r2SCAN run on Mg3CuZn2Sn3 (P3m1) finished: calculated density = 5.52 g/cm³, decomposition energy ΔEd (compound minus competing phases) = 9 meV/atom, cohesive energy Ec = 2.58 eV atom⁻¹, density of states at the Fermi energy = 0.19 per eV per atom
r2SCAN, for its lowest face run on Zr4CN3 (#65) finished: γs = 1.62 J/m^2, Φ = 2.34 eV
r2SCAN run on ZnCrO4 (#63) finished: shear modulus G = 43 GPa, elastic modulus = 109 GPa
r2SCAN run on Pr2Ni2Au (#65) finished: calculated density = 9.48 g/cm³, decomposition energy ΔEd (compound minus competing phases) = 11 meV/atom, density of states at the Fermi energy = 0.78 per eV per atom
r2SCAN run on Y2NiGa (#11) finished: net spin moment = 0.00 μB per atom
r2SCAN+U, at the ground state's structure run on CsLaP2S6 (#14) finished: Ce(III) 5d level depth below EC (est.) = 0.38 eV
r2SCAN+rVV10 run on HfNbB4 (#71) finished: volume per atom = 9.5 A^3/atom
r2SCAN+rVV10 run on ordered CdTe0.2Se0.8 (#82), (3 1 2) surface plane finished: E_surf = 0.45 J/m^2
r2SCAN run on Y4ThPd15 (#123) finished: ΔE for the lowest-energy site swap of two unlike atoms = -0.30 eV
r2SCAN run on ScHf3O (#221) finished: net spin moment = 0.00 μB per atom
the study of adsorption in HSE06 (starting from r2SCAN+rVV10's structures) run on Ag2BeSiTe4 (I-4), (110) surface (remark: at this coverage) finished: HSE06 ΔE_ads(H) = 0.40 eV
r2SCAN run on WSi15C16 (Cm) finished: volume per atom = 10.6 A^3/atom